r2SCAN+SOC gives Pb at the As position (4-fold site) in orthorhombic Ca2Cu4GeAs3 (C222) (substituted fraction x = 1/9) an electronic DOS in a window of about ±0.4 eV centered on the Fermi energy of 0.261 states/eV per atom.

HSE06 predicts that the trigonal MgY2Rh3(10-10) surface (P-3m1) (4.0 Å thin film) (remark: doubtful) has an electronic DOS in a window of about ±0.2 eV centered on the Fermi energy of 0.354 states/eV per atom.